H atom in an interstitial position near the boundary between monoclinic HfO2(001) and amorphous SiO2, 3.2 Å inside a-SiO2 from interface 2, coordinated by 1 O (q = +1) or 1 Si (q = -1) by HSE (remark: one site in one model; its depth differs with its charge; this method missed its lab check) -> thermodynamic transition level ε(+1/-1) referenced to the valence band maximum of monoclinic HfO2 4.68 eV, depth of the +1/-1 charge transition level (CTL) below the CB edge of monoclinic HfO2 1.00 eV, trap energy ET − EV for the +1/-1 transition, with respect to the a-SiO2 valence band 5.29 eV, EC − Et (+1/-1, a-SiO2) 2.18 eV